First-principles data

Ba2ZrTiO6 (P4/mmm), -1.6% uniaxial strain along [001]
functional: GGA-PBE
energy relative to the unstrained structure: 2.905 meV/atom
σ$_{uniaxial}$ (tensile > 0): -4.137 GPa

HfMoSe3Te (P3m1, No. 156)
functional: rSCAN
remark: doubtful: it includes the strain energy of another functional's geometry
ΔH$_{f}$: -0.81 eV/atom